amorphous SiO2 containing one OH for every six silicon atoms (simulated as Si36O75H6), reaction Si-O + H2S → Si-SH + H-O of one molecule with one Si-O bond, attack on Si bonded to 4 O, cleaving one typical 1.61 Å bond to O that bridges 2 Si at 156° | transition-state theory on r2SCAN+rVV10 (remark: not checked against measurements; the glass is a bond-switching model; no tunnelling or back reaction) | log10 of the prefactor in s⁻¹ (including the zero-point term, 25 °C) 13.9 | log10 of the rate constant in s⁻¹ (once the molecule is beside the bond, 400 °C) -5.4 | log10 of the rate per bond in s⁻¹ (in equilibrium with the gas at 1 bar, 400 °C) -12.3 | log10 of the prefactor in s⁻¹ (including the zero-point term, 400 °C) 13.1 | log10 of the rate constant in s⁻¹ (once the molecule is beside the bond, 900 °C) 2.2 | log10 of the rate per bond in s⁻¹ (in equilibrium with the gas at 1 bar, 900 °C) -4.8
non-crystalline SiOCN with 11 atom % H (represented by Si40O40N18C10H14), reaction Si-C + CH3OH → Si-OCH3 + H-C of one molecule with one Si-C bond, single representative site, bond length 1.88 Å, nearest neighbors 2 O, 1 N and 1 C for the attacked Si and 2 H and 2 Si for the leaving C, whose other bonds lie at 106°, 106° and 129° to the breaking bond | transition-state theory on r2SCAN+rVV10 (remark: not checked against measurements; the glass is a bond-switching model; no tunnelling or back reaction) | log10 of the prefactor in s⁻¹ (including the zero-point term, 900 °C) 13.4
amorphous SiOₓ with x = 1.75 (modelled as Si40O70), reaction Si-Si + HCl → Si-Cl + H-Si of one molecule with one Si-Si bond, at one 2.29 Å bond picked as typical, with the attacked Si bonded to 3 O and 1 Si, and the leaving Si to 3 O and 1 Si at angles of 108°, 109° and 111° to the bond | transition-state theory on r2SCAN+rVV10 (remark: not checked against measurements; the glass is a bond-switching model; other bonds change too; no tunnelling or back reaction) | log10 of the prefactor in s⁻¹ (including the zero-point term, 900 °C) 11.9
PSG with a 1:8 P:Si atomic ratio (modeled as Si32P4O74), reaction P=O + H2 → P(H)-OH of one molecule with one P=O bond, at one 1.45 Å P=O bond picked for a low product, with the attacked P bonded to 4 O, and the double-bonded O to 1 P | transition-state theory on r2SCAN+rVV10 (remark: not checked against measurements; the glass is a bond-switching model; other bonds change too; the highest of 2 saddles; rough, as the saddle's unstable mode wasn't resolved; a higher saddle may lie on the way; no tunnelling or back reaction) | log10 of the prefactor in s⁻¹ (including the zero-point term, 25 °C) 8.9 | log10 of the rate constant in s⁻¹ (once the molecule is beside the bond, 400 °C) -3.9 | log10 of the rate per bond in s⁻¹ (in equilibrium with the gas at 1 bar, 400 °C) -8.1 | log10 of the prefactor in s⁻¹ (including the zero-point term, 400 °C) 9.7 | log10 of the rate constant in s⁻¹ (once the molecule is beside the bond, 900 °C) 2.0 | log10 of the rate per bond in s⁻¹ (in equilibrium with the gas at 1 bar, 900 °C) -2.2
amorphous Al2SiO5, reaction Al-O + HBr → Al-Br + H-O of one molecule with one Al-O bond, at one 1.92 Å bond picked for a low transition state and for a low product, with the attacked Al bonded to 5 O, and the leaving O to 3 Al at angles of 124° and 127° to the bond | transition-state theory on r2SCAN+rVV10 (remark: not checked against measurements; a learned potential made the glass; no tunnelling or back reaction) | log10 of the prefactor in s⁻¹ (including the zero-point term, 25 °C) 13.1 | log10 of the prefactor in s⁻¹ (including the zero-point term, 400 °C) 12.9 | log10 of the prefactor in s⁻¹ (including the zero-point term, 900 °C) 12.9
Ga2O3 (amorphous), reaction Ga-O + H2S → Ga-SH + H-O of one molecule with one Ga-O bond, one representative bond, d(Ga–O) = 2.01 Å, forming ∠Ga–O–Ga = 107° and 131°, attacked Ga bound to 6 O, leaving O to 3 Ga | transition-state theory on r2SCAN+rVV10 (remark: not checked against measurements; a learned potential made the glass; other bonds change too; no tunnelling or back reaction) | log10 of the prefactor in s⁻¹ (including the zero-point term, 25 °C) 13.5 | log10 of the prefactor in s⁻¹ (including the zero-point term, 400 °C) 13.2 | log10 of the prefactor in s⁻¹ (including the zero-point term, 900 °C) 13.1
hydrogenated amorphous silicon carbide (SiC:H) with 42% H (modelled as Si40C44H60), reaction Si-H + CH3OH → Si-OCH3 + H2 of one molecule with one Si-H bond, at one 1.5 Å bond picked for a low transition state and for a low product, with the attacked Si bonded to 1 H and 3 C, and the leaving H to 1 Si | transition-state theory on r2SCAN+rVV10 (remark: not checked against measurements; the glass is a bond-switching model; no tunnelling or back reaction) | log10 of the prefactor in s⁻¹ (including the zero-point term, 900 °C) 13.2
As2Se3 (amorphous), reaction Se-Se + HCl → Se-Cl + H-Se of one molecule with one Se-Se bond, at one 2.35 Å bond picked for a low transition state and for a low product, with the attacked Se bonded to 1 Se and 1 As, and the leaving Se to 1 Se and 1 As at an angle of 92° to the bond | transition-state theory on r2SCAN+rVV10 (remark: not checked against measurements; a learned potential made the glass; the highest of 2 saddles; no tunnelling or back reaction) | log10 of the prefactor in s⁻¹ (including the zero-point term, 25 °C) 12.7 | log10 of the rate constant in s⁻¹ (once the molecule is beside the bond, 400 °C) 8.0 | log10 of the rate per bond in s⁻¹ (in equilibrium with the gas at 1 bar, 400 °C) -0.2 | log10 of the prefactor in s⁻¹ (including the zero-point term, 400 °C) 12.2 | log10 of the rate constant in s⁻¹ (once the molecule is beside the bond, 900 °C) 9.7 | log10 of the rate per bond in s⁻¹ (in equilibrium with the gas at 1 bar, 900 °C) 2.1
amorphous SiO2 of ordinary density, built by bond switching, reaction Si-O + HBr → Si-Br + H-O of one molecule with one Si-O bond, at one 1.6 Å bond picked as typical, with the attacked Si bonded to 4 O, and the leaving O to 2 Si at an angle of 147° to the bond | transition-state theory on r2SCAN+rVV10 (remark: not checked against measurements; the glass is a bond-switching model; the highest of 3 saddles; the attacked bond doesn't fully break; a higher saddle may lie on the way; no tunnelling or back reaction) | log10 of the prefactor in s⁻¹ (including the zero-point term, 900 °C) 12.0
hydrogen-free silicon oxycarbide glass with 9 atomic percent carbon (simulated as Si42C10O64), reaction Si-C + HBr → Si-Br + H-C of one molecule with one Si-C bond, single site chosen for low TS energy, bond length: 1.97 Å, attacked Si coordination: 2 O + 2 C, leaving C coordination: 4 Si, angles to the bond at that C: 84°, 104°, 129° | transition-state theory on r2SCAN+rVV10 (remark: not checked against measurements; the glass is a bond-switching model; no tunnelling or back reaction) | log10 of the prefactor in s⁻¹ (including the zero-point term, 25 °C) 12.8 | log10 of the rate constant in s⁻¹ (once the molecule is beside the bond, 400 °C) 2.2 | log10 of the rate per bond in s⁻¹ (in equilibrium with the gas at 1 bar, 400 °C) -3.1 | log10 of the prefactor in s⁻¹ (including the zero-point term, 400 °C) 12.4 | log10 of the rate constant in s⁻¹ (once the molecule is beside the bond, 900 °C) 6.4 | log10 of the rate per bond in s⁻¹ (in equilibrium with the gas at 1 bar, 900 °C) 0.6
amorphous Si2N2O, reaction Si-O + H2S → Si-SH + H-O of one molecule with one Si-O bond, at one 1.64 Å bond picked as typical, with the attacked Si bonded to 1 O and 3 N, and the leaving O to 2 Si at an angle of 133° to the bond | transition-state theory on r2SCAN+rVV10 (remark: not checked against measurements; a learned potential made the glass; other bonds change too; includes the molecule's move from another atom, where it may react more easily; the attacked bond doesn't fully break; no tunnelling or back reaction) | log10 of the prefactor in s⁻¹ (including the zero-point term, 25 °C) 13.6 | log10 of the rate constant in s⁻¹ (once the molecule is beside the bond, 400 °C) -2.6 | log10 of the prefactor in s⁻¹ (including the zero-point term, 400 °C) 13.4 | log10 of the rate constant in s⁻¹ (once the molecule is beside the bond, 900 °C) 4.2 | log10 of the prefactor in s⁻¹ (including the zero-point term, 900 °C) 13.4
ZrSiO4 (amorphous), reaction Si-O + H2 → Si-H + H-O of one molecule with one Si-O bond, for a representative 1.65 Å bond between the Si under attack (bound to 4 O) and the leaving-group O (bound to 1 Si and 2 Zr, at 98° and 139° to the bond) | transition-state theory on r2SCAN+rVV10 (remark: not checked against measurements; a learned potential made the glass; includes the molecule's move from another atom, where it may react more easily; the attacked bond doesn't fully break; no tunnelling or back reaction) | log10 of the prefactor in s⁻¹ (including the zero-point term, 25 °C) 13.3 | log10 of the prefactor in s⁻¹ (including the zero-point term, 400 °C) 12.9 | log10 of the prefactor in s⁻¹ (including the zero-point term, 900 °C) 12.7
GeS2 (amorphous), reaction Ge-S + HBr → Ge-Br + H-S of one molecule with one Ge-S bond, one site chosen for a low-lying TS, d(Ge–S) = 2.21 Å, ∠Ge–S–Ge = 99°, 4 S on the attacked Ge, 2 Ge on the leaving S | transition-state theory on r2SCAN+rVV10 (remark: not checked against measurements; a learned potential made the glass; the attacked bond doesn't fully break; no tunnelling or back reaction) | log10 of the prefactor in s⁻¹ (including the zero-point term, 900 °C) 12.5
GeO2 (amorphous), reaction Ge-O + HCl → Ge-Cl + H-O of one molecule with one Ge-O bond, at one Ge–O–Ge linkage of 136°, 1.74 Å breaking bond selected for a low-energy final state, target Ge bonded to 4 O, leaving O to 2 Ge | transition-state theory on r2SCAN+rVV10 (remark: not checked against measurements; a learned potential made the glass; the attacked bond doesn't fully break; no tunnelling or back reaction) | log10 of the prefactor in s⁻¹ (including the zero-point term, 25 °C) 12.9 | log10 of the rate constant in s⁻¹ (once the molecule is beside the bond, 400 °C) 7.2 | log10 of the rate per bond in s⁻¹ (in equilibrium with the gas at 1 bar, 400 °C) 4.1 | log10 of the prefactor in s⁻¹ (including the zero-point term, 400 °C) 12.3 | log10 of the rate constant in s⁻¹ (once the molecule is beside the bond, 900 °C) 9.1 | log10 of the rate per bond in s⁻¹ (in equilibrium with the gas at 1 bar, 900 °C) 4.9
Si4O5N2 (amorphous), reaction Si-O + HBr → Si-Br + H-O of one molecule with one Si-O bond, attack at Si bearing 3 O and 1 N, leaving O 2-fold coordinated by Si with a 94° bond angle, one 1.64 Å bond chosen for low TS and product energies | transition-state theory on r2SCAN+rVV10 (remark: not checked against measurements; a learned potential made the glass; rough, as the saddle's unstable mode wasn't resolved; no tunnelling or back reaction) | log10 of the prefactor in s⁻¹ (including the zero-point term, 25 °C) 11.1 | log10 of the rate constant in s⁻¹ (once the molecule is beside the bond, 400 °C) 9.0 | log10 of the rate per bond in s⁻¹ (in equilibrium with the gas at 1 bar, 400 °C) 4.8 | log10 of the prefactor in s⁻¹ (including the zero-point term, 400 °C) 11.6 | log10 of the rate constant in s⁻¹ (once the molecule is beside the bond, 900 °C) 10.2 | log10 of the rate per bond in s⁻¹ (in equilibrium with the gas at 1 bar, 900 °C) 5.0
Si28B6P4O75 model of BPSG with three B and two P for every 14 Si, reaction B-O + HBr → B-Br + H-O of one molecule with one B-O bond, for one 1.38 Å B–O bond chosen for a low-energy transition state, attacked B bonded to 3 O, leaving O bonded to 1 B and 1 Si with a bond angle of 127° | transition-state theory on r2SCAN+rVV10 (remark: not checked against measurements; the glass is a bond-switching model; no tunnelling or back reaction) | log10 of the prefactor in s⁻¹ (including the zero-point term, 900 °C) 12.5
Si46N32C26H28 model of a-SiCN:H at 21 at% H, reaction Si-H + H2 → Si-H + H2 of one molecule with one Si-H bond, one 1.46-Å bond, selected as giving a low product energy, whose attacked Si carries 1 H, 2 N and 1 C and whose leaving H carries 1 Si | transition-state theory on r2SCAN+rVV10 (remark: not checked against measurements; the glass is a bond-switching model; other bonds change too; no tunnelling or back reaction) | log10 of the prefactor in s⁻¹ (including the zero-point term, 25 °C) 9.4 | log10 of the prefactor in s⁻¹ (including the zero-point term, 400 °C) 9.2 | log10 of the prefactor in s⁻¹ (including the zero-point term, 900 °C) 8.9
amorphous HfSiO4, reaction Si-O + H2S → Si-SH + H-O of one molecule with one Si-O bond, at one 1.66 Å bond picked as typical, with the attacked Si bonded to 4 O, and the leaving O to 1 Si and 2 Hf at angles of 100° and 101° to the bond | transition-state theory on r2SCAN+rVV10 (remark: not checked against measurements; a learned potential made the glass; leaves out any barrier to the bond's final parting; a higher saddle may lie on the way; no tunnelling or back reaction) | log10 of the prefactor in s⁻¹ (including the zero-point term, 25 °C) 13.4 | log10 of the prefactor in s⁻¹ (including the zero-point term, 400 °C) 12.8 | log10 of the prefactor in s⁻¹ (including the zero-point term, 900 °C) 12.7